First-principles data

tolovkite (IrSbS) in P213 | r²SCAN+rVV10 | density-of-states mass of the electrons 6.59 mₑ | electron mass in the lightest direction 1.60 mₑ | electron mass in the heaviest direction 1.60 mₑ | electrons' distance to the next band at their edge 0.30 eV | density-of-states mass of the holes 2.81 mₑ | hole mass in the lightest direction 0.54 mₑ